the Σ3 [1-10] (11-1)/(-1-15) asymmetrical tilt grain boundary in bcc tantalum was studied in DFT-r2SCAN, where its shortest tantalum-tantalum distance equals 2.58 Å.